HSE06 hybrid DFT run on Sc3Cu4Ge4 (space group C2/m), manganese incorporated on the scandium sublattice (Mn(Sc)) (6-fold site), 1-in-9 replacement finished: density of states within about 0.4 eV of the Fermi level = 0.196 states/eV per atom, spin polarisation near the Fermi level = 5.88 %, net spin moment of the cell = 4.061 μB, largest spin moment on one atom = 4.470 μB